Simulation summary

r2SCAN run on AgCu5Pt6O12 (P2/m) finished: calculated electronic band gap = 0.00 eV